Computed values

We ran r2SCAN on a free-standing (111) nanofilm (thickness 0.66 nm) of Rh [Fm3̄m] (3 layers of atoms, upper face decorated with ordered nitrogen adatoms at an areal density of 8 nm⁻²) (remark: magnetic here, unlike the bulk, perhaps spuriously; the adsorbed layer is unstable against desorbing as molecules) and found that its z(N) − z(highest film atom) is 1.08 Å and its smallest N adatom–Rh nearest-neighbour separation is 1.85 Å.

When a free-standing (111) nanofilm (thickness 0.67 nm) of Ir [Fm3̄m] (3 layers of atoms, upper face decorated with ordered nitrogen adatoms at an areal density of 7.8 nm⁻²) is calculated with r2SCAN (remark: the adsorbed layer is unstable against desorbing as molecules), the z(N) − z(highest film atom) is 1.15 Å and the smallest N adatom–Ir nearest-neighbour separation is 1.92 Å.

When a free-standing (110) nanofilm (thickness 0.8 nm) of CoAl [Pm3̄m] (4 layers of atoms, upper face decorated with ordered nitrogen adatoms at an areal density of 8.9 nm⁻²) is calculated with PBEsol (remark: the adsorbed layer is unstable against desorbing as molecules), the z(N) − z(highest film atom) is 0.87 Å, the smallest N adatom–Co nearest-neighbour separation is 1.79 Å and the smallest N adatom–Al nearest-neighbour separation is 1.89 Å.